LaMg2Ni9 [R-3m] by r2SCAN (remark: without LO-TO splitting) -> maximum zone-center phonon frequency (no LO-TO splitting) 323 cm⁻¹
PrSc3(BO3)4 [C2/c] by r2SCAN (remark: without LO-TO splitting) -> maximum zone-center phonon frequency (no LO-TO splitting) 1355 cm⁻¹
BaMn3(P2O7)2 [P2_1/c] by r2SCAN+U (remark: without LO-TO splitting) -> maximum zone-center phonon frequency (no LO-TO splitting) 1210 cm⁻¹
Hg2ZnSe3 [Cc] by r2SCAN+rVV10 (remark: without LO-TO splitting) -> maximum zone-center phonon frequency (no LO-TO splitting) 213 cm⁻¹